DFT results

formula; system; functional; IAO charge on Rh [e]; intrinsic atomic orbital charge on the imidazole ligand [e]; mean IAO partial charge on the H₂O ligands [e]; highest IAO charge on any H atom [e]
[Rh(C₃H₄N₂)(H₂O)₅]³⁺(aq); "octahedral, singlet, ligand bound by 1 ring N, protonated at ring N; ligand, in any protonation state: imidazole"; ωB97M-V/SMD//B3LYP-D4 with no outer waters; 1.40; 0.40; 0.24; 0.456